TlRuO4 (P2/c) was studied in HSE06, where its formation energy per atom equals -0.7 eV atom⁻¹.